Computed values

Calculations on Zr8Ga4CN3 (P-3m1) with HSEsol yield a DOS near EF (about ±0.4 eV) of 0.278 states/eV per atom.

Calculations on a nickel-on-gold substitution (Ni_Au) in A15 Ti3Au (Ni doping level: 12.5%) with HSE yield a DOS near EF (about ±0.4 eV) of 0.706 states/eV per atom.

Calculations on a palladium-on-rhodium substitution (Pd_Rh) in tetragonal CaMg8Rh4 (I4/mmm, No. 139) (Pd doping level: 25%) with GGA-PBEsol (remark: doubtful: the average over energy may be far from the value at the Fermi level itself, and can even change the other way) yield a DOS near EF (about ±0.4 eV) of 0.466 states/eV per atom.

Calculations on a cobalt-on-rhodium substitution (Co_Rh) in rhombohedral Mg2RhAl3 (R-3m, No. 166) (1 of 4 replaced) with r2SCAN+rVV10 yield a DOS near EF (about ±0.4 eV) of 0.358 states/eV per atom.

Calculations on Cd substituting for Ag in phi-AgIn2 (I4/mcm) (25% Cd) with GGA-PBEsol yield a DOS near EF (about ±0.4 eV) of 0.369 states/eV per atom.

Calculations on a neutral antimony vacancy defect (Vac_Sb) in monoclinic Au3InSbBi (P21/m, No. 11) (cell size N_atoms = 24) with HSE yield a DOS near EF (about ±0.4 eV) of 0.362 states/eV per atom.

Calculations on a tantalum-on-hafnium substitution (Ta_Hf) (site 2 of 3) in orthorhombic Hf3TiIn (Cmcm, No. 63) (Ta doping level: 3.33%) with HSEsol yield a DOS near EF (about ±0.4 eV) of 0.668 states/eV per atom.

Calculations on rhombohedral BaMo6Te8 (R-3, No. 148) with DFT-LDA (remark: doubtful: the average over energy may be far from the value at the Fermi level itself, and can even change the other way) yield a DOS near EF (about ±0.4 eV) of 0.340 states/eV per atom.

With N12, we obtain for an yttrium-on-barium substitution (Y_Ba) (site 2 of 2) in 6H-BaFeO3 (1 of 6 replaced) a DOS near EF (about ±0.4 eV) of 0.372 states/eV per atom, a spin polarization near EF of -59.99 %, a net spin magnetic moment per cell of 19 μB and a largest local magnetic moment (spin contribution) of 3.481 μB.

Calculations on a neutral Bi vacancy in TiPd6Bi (P4/mmm) (32-atom cell) with r2SCAN+D3(BJ)-ATM yield a DOS near EF (about ±0.4 eV) of 0.483 states/eV per atom.

Calculations on V7Zn (R-3m) with GGA-PBEsol yield a DOS near EF (about ±0.4 eV) of 1.188 states/eV per atom.

With GGA-PBEsol, we obtain for orthorhombic Ti5Te (Cmmm, No. 65) a DOS near EF (about ±0.4 eV) of 1.295 states/eV per atom.

Calculations on neutral antisite tin on the germanium sublattice (Sn_Ge) in triclinic ordered Ge0.5SiSn0.5C (P1, No. 1) (cell size N_atoms = 24) with GGA-PBEsol yield a DOS near EF (about ±0.4 eV) of 0.156 states/eV per atom.

Calculations on neutral oxygen at an interstitial site (O_i) in orthorhombic Ti3CS (Cmcm, No. 63) (cell size N_atoms = 30) with MGGAC yield a DOS near EF (about ±0.4 eV) of 0.417 states/eV per atom.

Calculations on monoclinic Pd5AuIn6 (P2/m, No. 10) with GGA-PBEsol yield a DOS near EF (about ±0.4 eV) of 0.311 states/eV per atom.

With DFT-LDA, we obtain for tetragonal Zr4CoP (P4/mcc, No. 124) a DOS near EF (about ±0.4 eV) of 1.002 states/eV per atom.

Calculations on a neutral Ag-on-Hf antisite (site 1 of 2) in Hf3Pd12Ag (P4/mmm) (32-atom cell) with GAM (remark: doubtful) yield a DOS near EF (about ±0.4 eV) of 0.689 states/eV per atom.

Calculations on Cu2Sb-type MnAlGe (P4/nmm) with r²SCAN yield a DOS near EF (about ±0.4 eV) of 0.357 states/eV per atom, a spin polarization near EF of 27.25 % and a largest local magnetic moment (spin contribution) of 2.383 μB. In the lab, MnAlGe (P4/nmm) shows an ordered moment of 1.7 μB (Cu2Sb type, for Mn, M(I) site).

Calculations on a neutral molybdenum interstitial (Mo_i) in tetragonal Zr4MoIn3 (P4/mmm, No. 123) (cell size N_atoms = 32) with r²SCAN yield a DOS near EF (about ±0.4 eV) of 0.561 states/eV per atom.

With vdW-DF-cx, we obtain for an iridium-on-cobalt substitution (Ir_Co) in CsCl-type CoGa (1 of 16 replaced) a DOS near EF (about ±0.4 eV) of 0.591 states/eV per atom, a spin polarization near EF of 4.11 %, a net spin magnetic moment per cell of 1.125 μB and a largest local magnetic moment (spin contribution) of 0.204 μB.

With HISS, we obtain for an antimony-on-lead substitution (Sb_Pb) in trigonal Ba3ScPb2O9 (P-3m1, No. 164) (1 of 4 replaced) a DOS near EF (about ±0.4 eV) of 0.212 states/eV per atom.

With GGA-PBEsol, we obtain for trigonal Au6CuInSn8 (P-3m1, No. 164) (remark: doubtful) a DOS near EF (about ±0.4 eV) of 0.353 states/eV per atom.

With r2SCAN+rVV10, we obtain for Mn substituting for Ru in Ti3Ru2Fe (P4/mmm) (25% Mn) (remark: doubtful: the average over energy may be far from the value at the Fermi level itself, and can even change the other way) a DOS near EF (about ±0.4 eV) of 0.361 states/eV per atom.

With AM05, we obtain for cubic CaYAuGe (F-43m, No. 216) a DOS near EF (about ±0.4 eV) of 0.363 states/eV per atom.